{"compound": "Ni3MgB", "space_group": "Pm-3m", "method": "r²SCAN", "Pugh's ratio B/G": 2.27, "transverse elastic wave velocity vt [km/s]": 3.39}